Simulation summary

* CuNi₂Co (space group #123): PET-OMat-S (machine-learned potential) formation energy per atom 0.01 eV/atom
* Al₅V (101̄0) surface (space group #182), 12.6 Å film: PBEsol DOS within ~0.2 eV of E_F 0.514 states/eV per atom, near-E_F spin polarization -9.20 %, largest on-site spin moment 2.075 μB
* W₂VNb (space group #216), Vac_{V}× center, 32-atom cell: LAK DOS within ~0.4 eV of E_F 0.803 states/eV per atom
* Ni₄Co (001) surface (space group #87), 5.2 Å film: PBEsol total magnetic moment per atom 0.94 μ_B/atom
* BaIn2Sb (space group P4mm): LDA DOS within ~0.4 eV of E_F 0.299 states/eV per atom
* Cd₂MgS₃ (100) surface (space group #36), 6.1 Å film: r²SCAN+D3(BJ) E_vac − E_VBM 6.49 eV
* SrMg4AgZn2 (space group R-3m): AM05 DOS within ~0.4 eV of E_F 0.428 states/eV per atom
* Nb₃TiC₂N₂ (space group #160), Se_{C} center (next to 3 Nb and 3 Ti), 1 in 8: PBEsol (remark: doubtful) substitution energy E_sub 2.44 eV